Computed values

Q: What does HSE give for MgCdSSe (Cm, no. 8)?
A: The calculated energy band gap is 2.65 eV.

Task: estimate the r²SCAN+SOC result for Bi6Ag3PtNi2 (R-3, no. 148) ((0001) in-plane biaxial strain of -1%).
Answer: mean atomic volume 23.1 Å³/atom